Computed values

MgPt₅Ag₂ [I4/mmm, tetragonal] by vdW-DF3-opt1 (remark: doubtful: it includes the strain energy of another functional's geometry) => formation energy from the elements -0.28 eV per atom
BaPt2Al2 [I4/mmm] by DFT (PBEsol) => volume per atom 20.7 Å3/atom
MgCoO₃ (0001) surface [R3̄, rhombohedral], 9.0 Å thick film by DFT (PBEsol) => electron affinity χ 6.77 eV
2H-tantalum disulphide, As_Ta, on 1 of 8 sublattice sites by HSE06+D3(BJ) (remark: doubtful: the cells may differ in a second way, such as a distortion that only some of them made, so their differences needn't come from the stated change) => density of electronic states g(E) within roughly 0.4 eV on either side of the Fermi level 0.325 states/eV per atom
cubic trizirconium tetranitride, Ca_Zr, on 1 of 12 sublattice sites by r2SCAN meta-GGA (remark: doubtful) => energy of substitution 4.18 eV
K₂MnGeF₆ (101̄0) surface [R3̄, rhombohedral], 5.2 Å thick film by DFT (PBEsol) => electron affinity χ 1.56 eV
AuSn2Sb [R3m] by DFT (PBEsol) => formation energy from the elements -0.05 eV per atom
FeCo₄Ni₃ [R3m, rhombohedral] by MEAM (force field) => volume per atom 11.1 Å3/atom
Zr₈C₃N₂ [C2/m, monoclinic], Oᵢ⁰, 26-atom supercell, referenced to the pure elements by DFT (PBEsol) => formation energy -5.88 eV
ScAgTe₂ (100) surface [P4̄2₁m, tetragonal], 13.4 Å thick film by DFT (PBEsol) => electron affinity χ 4.76 eV
LuPO₄ (lutetium(III) phosphate) [I4₁/a, tetragonal], (001) surface plane, 13.7 Å thick film by HSE06 hybrid DFT => E_surf 0.73 J/m2
Sr₃Ag₂ [R3̄, rhombohedral] by HSE06 hybrid DFT => density of electronic states g(E) within roughly 0.4 eV on either side of the Fermi level 0.624 states/eV per atom
Ti3Co4Al [P4/mmm], Hg substituting for Al, 1 in 4 by r²SCAN+rVV10 => density of electronic states g(E) within roughly 0.4 eV on either side of the Fermi level 0.398 states/eV per atom, spin polarisation in the vicinity of the Fermi level 75.26 %, total magnetic moment per cell 10.87 Bohr magnetons, largest single-site spin moment (m_max) 1.175 Bohr magnetons
tetragonal triuranium silicide (101) surface, 7.3 Å thick film by DFT-LDA => density of electronic states g(E) within roughly 0.2 eV on either side of the Fermi level 3.044 states/eV per atom
Cd4ZnSSe4 [R3m], (11-20) surface, 4.2 Å film by DFT (PBEsol) => E_surf 0.29 J/m2
Zr₄AuAg (110) surface [P4/mmm, tetragonal], 6.9 Å thick film by r²SCAN+D3(BJ) => density of electronic states g(E) within roughly 0.2 eV on either side of the Fermi level 1.439 states/eV per atom
NiAuSn₆ (110) surface [C2/m, monoclinic], 9.9 Å thick film by optPBE-vdW => density of electronic states g(E) within roughly 0.2 eV on either side of the Fermi level 0.509 states/eV per atom
RuPdZnGa [F-43m], neutral Zn-on-Ga antisite, 32-atom cell, from the pure elements by r2SCAN meta-GGA => formation energy 0.66 eV
La₂Se₃ (dilanthanum triselenide) [P2₁/m, monoclinic], (010) surface plane, 10.6 Å thick film by HISS => computed E_g (direct) 2.356 eV; vs expt.: bulk La2Se3 (I-43d): band gap = 2.3 eV
Sr₂Pt₃Al₄Ge [P4̄m2, tetragonal], Ga_Ge, on 1 of 4 sublattice sites by HSE06 hybrid DFT (remark: doubtful) => energy of substitution -0.10 eV
TiCuAl₂ (112̄0) surface [R3̄m, rhombohedral], 4.2 Å thick film by HSE06 hybrid DFT => work function φ 3.99 eV
K2NaSbCl6 [R3], Cs substituting for K (site 2 of 2), 1 in 8 by r²SCAN+D3(BJ)-ATM => energy of substitution -0.23 eV
Sn2PtS5Se, neutral Sn vacancy (next to 6 S) in a sheet, 27-atom cell, from the pure elements by HSE06 hybrid DFT => formation energy 4.97 eV
SrRh₆Ge₃Si [P6̄m2, hexagonal], Ge_Rh⁰ (12-fold site), 33-atom supercell, referenced to the pure elements by HSE06 hybrid DFT (remark: doubtful: it includes the strain energy of another functional's geometry) => formation energy 1.53 eV
2H-NbS2 [P63/mmc], Sr substituting for Nb, 1 in 8 by HSE06+D3(BJ) => energy of substitution 2.91 eV
BaCa₂Br₆ (112̄0) surface [P3̄1m, trigonal], 3.7 Å thick film by r²SCAN+D3(BJ)+SOC (remark: doubtful: it includes the strain energy of another functional's geometry) => E_surf 0.31 J/m2
ScNi₂Sb (101̄0) surface [P6₃/mmc, hexagonal], 10.9 Å thick film by EV93 => work function φ 3.02 eV
BaCoO₂ (101̄0) surface [P3₁21, trigonal], 6.6 Å thick film by GAM (remark: doubtful: it includes the strain energy of another functional's geometry) => E_surf 0.57 J/m2
MgZrPd2 [P4/mmm] by r²SCAN+D3(BJ)-ATM+SOC => density of electronic states g(E) within roughly 0.4 eV on either side of the Fermi level 0.681 states/eV per atom
KZnSb [P6₃/mmc, hexagonal] by DFT (PBEsol) => formation energy from the elements -0.36 eV per atom
RbNa₂NiO₂ [I4/mmm, tetragonal] by DFT (PBEsol) => density of electronic states g(E) within roughly 0.2 eV on either side of the Fermi level 0.778 states/eV per atom, spin polarisation in the vicinity of the Fermi level -100 %, largest single-site spin moment (m_max) 0.737 Bohr magnetons
Sc₂ZrCo₃ [P3̄m1, trigonal], Mn_Co (next to 4 Sc and 4 Zr), on 1 of 18 sublattice sites by r2SCAN meta-GGA => density of electronic states g(E) within roughly 0.4 eV on either side of the Fermi level 0.425 states/eV per atom, spin polarisation in the vicinity of the Fermi level 31.50 %, total magnetic moment per cell 12 Bohr magnetons, largest single-site spin moment (m_max) 3.773 Bohr magnetons